At the r2SCAN+rVV10 level, a surface Ir atom (bonded to 9 Ir, and to O of the adsorbate; 1.2 Å below the adsorbate-free surface's top heavy atom) beside adsorbed atomic O on Ir(111)-(2×2) with 0.25 ML of O in fcc sites (adsorption density 0.98 nm⁻²) shows a length of the shortest iridium–iridium bond of 2.70 Å, an Ir-Ir bond length (max) of 2.76 Å and an Ir–O bond length to the adsorbate of 2.01 Å.